DFT results

| compound | space group | case | functional | result |
|---|---|---|---|---|
| ScLuAl2O6 | I-42m | - | PBEsol | hole effective mass (harmonic mean over directions) 1.119 m0 |
| Mg7Ta | Fm-3m | +3% strain applied along the [001] axis | PBE | atomic volume 21.2 Å^3/atom |